First-principles data

germanium-I, P–vacancy pair (VGe–PGe), at the measured lattice, charge -1, atom: P with 3 Ge at 2.38 Å, part of the defect | r2SCAN ΔSCF (remark: such values missed their lab check, which had only other elements; the ground state's spin is unsure; one k-point can split like atoms by about 0.3 eV) | P 2p core-level binding energy shift relative to substitutional P on the Ge site in charge state +1 -1.30 eV | initial-state contribution to the P 2p core-level shift relative to substitutional P on the Ge site in charge state +1 -1.40 eV | P 2p XPS shift due to final-state effects (referenced to phosphorus substituting for germanium in the +1 charge state) 0.10 eV
zinc blende gallium monophosphide, As substitutional on Ga (AsGa), charge 0, atom: P with 3 Ga at 2.36 Å and 1 As at 2.47 Å, 2.5 Å from the defect | PBEsol ΔSCF on r2SCAN geometries (remark: such values missed their lab check, which had only other elements) | P 2p binding energy shift with respect to the pristine bulk 0.00 eV